SevenNet-l3i5 (machine-learned potential) predicts that MgInCH [P4/mmm] has a mean atomic volume of 12.8 A^3/atom.
PBEsol gives orthorhombic CrO4V [Cmmm, orthorhombic] (uniaxially strained by -1% along [001]) a N(E) within ~0.2 eV of EF of 0.340 states/eV per atom, a spin polarization near EF of 95.44 % and a maximum site-projected spin moment of 2.238 μB. As measured, unstrained CrO4V (Cmcm) has an ordered moment of 2.1 μB (for Cr, 4.2 K).
WC predicts that geikielite (MgTiO3) [R-3] has a theoretical band gap of 3.55 eV. In experiments on it, the band gap is 3.7 eV (geikielite).
MACE-MPA-0 (machine-learned potential) predicts that rhombohedral Pb7S2Se5 [R-3m, rhombohedral] has a mean atomic volume of 29.4 A^3/atom.
GW (G0W0 from PBE) predicts that cubic perovskite F3KMg [Pm-3m, cubic] (ε_biax = +3.6% in the (001) plane, all other strains zero) has a theoretical band gap of 10.56 eV.
PBEsol gives rhombohedral N6Nb5Zr [R32, rhombohedral] a mean atomic volume of 10.6 A^3/atom.
LDA gives cubic Pd [Fm-3m, cubic] a N(E) within ~0.2 eV of EF of 2.259 states/eV per atom and an avg. Fermi velocity vF of 2.773 10⁵ m/s.
AM05 predicts that tetragonal Al2Co [I4/mmm, tetragonal] has a N(E) within ~0.4 eV of EF of 0.554 states/eV per atom.
PBEsol predicts that trigonal Cu2OSe [P3m1, trigonal] has a formation energy per atom of -0.17 eV per atom.
PBE gives trigonal ordered Sn0.25Si0.25Ge0.5 [P3m1, trigonal] (uniaxially strained by +3% along [1-100]) a strain energy per atom of 6.398 meV per atom and a stress along the uniaxial loading direction (positive for tension) of 2.600 GPa.
PBE predicts that trigonal Al2C4Ta3Ti3 [P3m1, trigonal] (ε_biax = +1% in the (10-10) plane, all other strains zero) has a N(E) within ~0.4 eV of EF of 0.327 states/eV per atom, a strain energy per atom of 3.188 meV per atom and an average in-plane normal stress (+ tensile, − compressive) of 4.416 GPa.
PBEsol gives orthorhombic ordered Sn0.5Ge0.5 [F222, orthorhombic] (biaxial ε∥ = -3.6%, (100) plane) a maximum first-shell bond length around tin of 3.154 Å and a relative change in the (100) interplanar spacing of 3.797 %.
LDA gives monoclinic Ge2Si2V3W [Pm, monoclinic] a N(E) within ~0.2 eV of EF of 0.648 states/eV per atom.
CHGNet 0.3.0 (machine-learned potential) predicts that Sc2RuFeO6 [R3] has a mean atomic volume of 11.4 A^3/atom.
SevenNet-0 (machine-learned potential) predicts that cubic AsBr6Cs2Cu [Fm-3m, cubic] (remark: without LO-TO splitting) has a highest-frequency Γ mode without LO–TO splitting of 160 cm-1.
PBEsol+D3(BJ) gives rhombohedral ordered ZnS0.6Se0.4 [R3m, rhombohedral] an electron band mass of 0.15 mₑ.